Computed values

DFT (PBE) run on trigonal KAgCl2 [P-3m1] (remark: doubtful: it includes the strain energy of another functional's geometry) finished: energy of formation = -1.18 eV per atom